Calculated properties

| Formula | Space group | System | Theory | Remark | Formation enthalpy [eV] |
|---|---|---|---|---|---|
| cubic SrCaGa4 | F-43m | neutral Sr monovacancy (V_Sr), 48-atom supercell, elemental reference states | HSE06 | doubtful: it includes the strain energy of another functional's geometry | 1.49 |
| orthorhombic AgNCO | Cmcm | neutral N monovacancy (V_N), 32-atom supercell, elemental reference states | MACE-MPA-0+D3(BJ) (machine-learned potential) | - | -1.63 |
| monoclinic Ti3TaC | C2/m | neutral C monovacancy (V_C), 30-atom supercell, elemental reference states | r2SCAN | - | 2.43 |
| tetragonal RhPtNiAl3 | P4mm | neutral Al-on-Pt antisite defect (Al_Pt), 24-atom supercell, elemental reference states | OFR2 | doubtful: it includes the strain energy of another functional's geometry | 1.90 |
| tetragonal Ba3Ir4In4 | I-42m | neutral N interstitial (N_i), 33-atom supercell, elemental reference states | PBEsol | - | 0.33 |
| Mg2In5Bi | Pbam | neutral In vacancy (site 1 of 3), 32-atom cell, from the pure elements | HSE06 | doubtful: it includes the strain energy of another functional's geometry | 0.34 |
| orthorhombic MoNi2Si3 | Pmc21 | neutral Ni-on-Si antisite defect (Ni_Si) (9-fold site), 24-atom supercell, elemental reference states | HSE06 | doubtful: it includes the strain energy of another functional's geometry | 2.89 |
| rhombohedral Fe3PtNi4 | R-3m | neutral Pt monovacancy (V_Pt), 32-atom supercell, elemental reference states | r²SCAN+rVV10 | doubtful: it includes the strain energy of another functional's geometry | 2.67 |
| tetragonal HfPd5Zn | P4/mmm | neutral Pd monovacancy (V_Pd) (12-fold site), 28-atom supercell, elemental reference states | vdW-DF2 | doubtful: it includes the strain energy of another functional's geometry | 0.61 |
| orthorhombic Sc7As2Te2 | Imm2 | neutral Sc monovacancy (V_Sc) (5-fold site), 33-atom supercell, elemental reference states | PET-OMAD-S (machine-learned potential) | - | 1.80 |
| HfSn2S2Se4 | - | neutral Se monovacancy (V_Se) (next to 2 Hf and 1 Sn) in a sheet, 27-atom supercell, elemental reference states | PBEsol | - | 1.50 |
| monoclinic TiMo3S5Se3 | Cm | neutral S monovacancy (V_S) (site 4 of 5), 24-atom supercell, elemental reference states | r²SCAN+D3(BJ) | - | 3.57 |
| LaYBC2 | I4mm | neutral La-on-Y antisite, 25-atom cell, from the pure elements | r2SCAN | - | 0.11 |
| monoclinic InSeS | P21/c | neutral O interstitial (O_i), 24-atom supercell, elemental reference states | r2SCAN | - | -0.66 |
| rhombohedral Ru2CoNi2Al3 | R3m | neutral Ni-on-Co antisite defect (Ni_Co), 32-atom supercell, elemental reference states | r²SCAN+rVV10 | doubtful: it includes the strain energy of another functional's geometry | -0.05 |
| rhombohedral GaAlSb2 | R3m | neutral Sb monovacancy (V_Sb) (next to 4 Al), 32-atom supercell, elemental reference states | r2SCAN | - | 3.82 |